First-principles data

* m-hafnia, lanthanum-tantalum pair (La_Hf–Ta_Hf), charge -1, spin 1/2, about C1 symmetry, nucleus: La with 7 O at 2.25 to 2.45 Å, part of the defect, 3.35 Å from the atom with the most spin: HSE net spin on the atom (in its Voronoi cell) 0.002 electrons, net f spin on the atom (in its PAW sphere) 0.001 electrons
* monoclinic zirconium dioxide (space group P2₁/c), osmium-for-zirconium substitution (Os_Zr), charge -1, spin 1/2, about C1 symmetry, nucleus: Os with 6 O at 2.01 to 2.21 Å, part of the defect and with the most spin: PBEsol on HSE06 geometries net spin on the atom (in its Voronoi cell) 0.770 electrons
* 3C-silicon carbide, manganese-for-silicon substitution (Mn_Si), 3C polytype, charge -1, spin 2, about Cs symmetry, nucleus: Si with 4 C at 1.86 to 1.90 Å, 3.07 Å from the atom with the most spin, mean of 4 alike, the higher in isotropic coupling's size of 2 such: HSE net spin on the atom (in its Voronoi cell) 0.015 electrons, net s spin on the atom (in its PAW sphere) 0.004 electrons, net p spin on the atom (in its PAW sphere) 0.005 electrons
* HZO (HfZrO₄) (space group Pc), aluminum-hydrogen pair (Al_Hf–Hᵢ), polar orthorhombic phase, Hf and Zr in alternate (001) planes, charge -1, spin 1/2, about C1 symmetry, nucleus: Zr with 7 O at 2.04 to 2.31 Å, 3.55 Å from the atom with the most spin: DD-PBE0 on HSE06 geometries (remark: this charge is never the stable one) net spin on the atom (in its Voronoi cell) 0.006 electrons
* zinc-blende SiGe, sulfur-for-silicon substitution (S_Si), an ordered alloy, charge +1, spin 1/2, about Td symmetry, nucleus: Si with 4 Ge at 2.40 to 2.41 Å, 5.97 Å from the atom with the most spin, mean of 12 alike: PBEsol on HSE06 geometries net spin on the atom (in its Voronoi cell) 0.008 electrons
* alpha-aluminum oxide (space group R-3c), chlorine-silicon pair (Cl_O–Si_Al), charge +1, spin 1/2, about C1 symmetry, nucleus: Cl with 3 Al at 2.12 to 2.23 Å and 1 Si at 2.38 Å, part of the defect, 2.38 Å from the atom with the most spin: PBEsol on HSE06 geometries (remark: this charge is never the stable one) net spin on the atom (in its Voronoi cell) 0.106 electrons
* cubic Y2O3 (space group Ia-3), Sb on Y's site, charge -3, spin 1/2, on the Y site with 6 O at a mean 2.28 Å, about C2 symmetry, nucleus: Sb with 2 O at 2.15 to 2.16 Å, part of the defect and with the most spin: HSE (remark: this charge is never the stable one) net spin on the atom (in its Voronoi cell) 0.511 electrons, net s spin on the atom (in its PAW sphere) -0.003 electrons, net p spin on the atom (in its PAW sphere) 0.276 electrons, net d spin on the atom (in its PAW sphere) 0.010 electrons, net f spin on the atom (in its PAW sphere) 0.002 electrons
* anatase titanium dioxide (space group I4₁/amd), vanadium-for-titanium substitution, charge 0, spin 1/2, about Cs symmetry, nucleus: V with 6 O at 1.77 to 2.08 Å, part of the defect and with the most spin: PBEsol on HSE06 geometries net spin on the atom (in its Voronoi cell) 0.793 electrons
* tetragonal SrTiO3 (space group I4/mcm), Mo on Ti's site, charge +1, spin 1/2, about C1 symmetry, nucleus: Mo with 6 O at 1.86 to 2.02 Å, part of the defect and with the most spin: r2SCAN on HSE06 geometries (remark: some of the distortion may be the host's own) net spin on the atom (in its Voronoi cell) 0.613 electrons
* hexagonal lanthana, nitrogen-hydrogen pair (N_O–Hᵢ), charge +1, spin 1/2, on the O site with 6 La at a mean 2.73 Å, about C1 symmetry, nucleus: La with 6 O at 2.32 to 2.76 Å and 1 N at 2.80 Å, 2.8 Å from the atom with the most spin: r2SCAN on HSE06 geometries (remark: this charge is never the stable one) net spin on the atom (in its Voronoi cell) -0.005 electrons
* low quartz (silica), bismuth-for-silicon substitution (Bi_Si), charge 0, spin 1/2, about C1 symmetry, nucleus: Si with 4 O at 1.59 to 1.63 Å, 1.62 Å from the atom with the most spin: DD-PBE0 on HSE06 geometries net spin on the atom (in its Voronoi cell) 0.000 electrons
* diamond cubic silicon, platinum-tin pair (Pt_Si–Sn_Si), charge +1, spin 1/2, about Cs symmetry, nucleus: Si with 4 Si at 2.34 to 2.36 Å, 6.14 Å from the atom with the most spin, mean of 2 alike: r2SCAN on HSE06 geometries net spin on the atom (in its Voronoi cell) 0.038 electrons
* zinc-blende gallium phosphide (space group F-43m), copper-for-gallium substitution (Cu_Ga), charge -1, spin 1/2, about C1 symmetry, nucleus: P with 1 Cu at 2.29 Å and 3 Ga at 2.33 to 2.36 Å, 2.29 Å from the atom with the most spin: HSE net spin on the atom (in its Voronoi cell) 0.108 electrons, net s spin on the atom (in its PAW sphere) 0.006 electrons, net p spin on the atom (in its PAW sphere) 0.061 electrons
* alpha-germanium, gallium-vacancy pair (Ga_Ge–V_Ge), at the measured lattice, charge -2, spin 1/2, about Cs symmetry, nucleus: Ge with 3 Ge at 2.49 to 2.52 Å, with the most spin, mean of 2 alike: DD-PBE0 on HSE06 geometries (remark: probably depends on the cell's size; sensitive to the k-mesh) net spin on the atom (in its Voronoi cell) 0.135 electrons
* beta-silicon nitride, iridium-for-silicon substitution (Ir_Si), charge -2, spin 1/2, about C1 symmetry, nucleus: Ir with 5 N at 2.01 to 2.43 Å, part of the defect and with the most spin: DD-PBE0 on HSE06 geometries (remark: the ground state is unsure) net spin on the atom (in its Voronoi cell) 0.642 electrons
* cubic diamond (carbon), boron-boron pair (B_C–B_C), charge -1, spin 1/2, about D3d symmetry, nucleus: C with 3 C at 1.53 to 1.54 Å and 1 B at 1.56 Å, 1.56 Å from the atom with the most spin, mean of 6 alike: r2SCAN on HSE06 geometries net spin on the atom (in its Voronoi cell) 0.017 electrons
* sinoite (disilicon dinitride oxide), chromium-for-silicon substitution (Cr_Si), charge 0, spin 1, about C1 symmetry, nucleus: Si with 1 O at 1.62 Å and 3 N at 1.71 to 1.73 Å, 2.98 Å from the atom with the most spin, mean of 3 alike: PBEsol on HSE06 geometries net spin on the atom (in its Voronoi cell) 0.011 electrons
* HfSiO4 (space group I41/amd), Cu on Hf's site, charge +1, spin 2, about C1 symmetry, nucleus: Cu with 5 O at 1.93 to 2.06 Å, part of the defect and with the most spin: HSE (remark: a lower, rearranged state exists) net spin on the atom (in its Voronoi cell) 1.072 electrons, net s spin on the atom (in its PAW sphere) -0.007 electrons, net p spin on the atom (in its PAW sphere) -0.003 electrons, net d spin on the atom (in its PAW sphere) 1.079 electrons
* wurtzite GaN (space group P63mc), Pd on Ga's site, charge 0, spin 3/2, about C3v symmetry, nucleus: Ga with 4 N at 1.93 to 1.95 Å, 3.2 Å from the atom with the most spin, mean of 3 alike: DD-PBE0 on HSE06 geometries net spin on the atom (in its Voronoi cell) 0.005 electrons
* wurtzite aluminum nitride (space group P6₃mc), zirconium-vacancy pair (Zr_Al–V_N), charge -1, spin 1/2, about Cs symmetry, nucleus: Zr with 4 N at 2.12 to 2.86 Å, part of the defect and with the most spin: r2SCAN on HSE06 geometries net spin on the atom (in its Voronoi cell) 0.352 electrons
* zirconium silicate (ZrSiO₄) (space group I4₁/amd), nitrogen-vacancy pair (N_O–V_O), charge +2, spin 1/2, about Cs symmetry, nucleus: Si with 3 O at 1.63 Å and 1 N at 1.77 Å, 1.77 Å from the atom with the most spin: r2SCAN on HSE06 geometries net spin on the atom (in its Voronoi cell) 0.009 electrons